Within DFT (PBEsol), the (11-20) surface of Au3Zn (P-6m2) (8.7 Å film) is found to have a surface energy σ of 1.1 J/m².